Simulation summary

[vdW-DF-cx] monoclinic C6H6S6 [No. 14], under an applied pressure of 6 GPa: average electron effective mass = 1.38 mₑ
[SG4] triclinic C22H18O2 [No. 2] (remark: doubtful): hole eff. mass (directional harmonic avg.) = 4.042 mₑ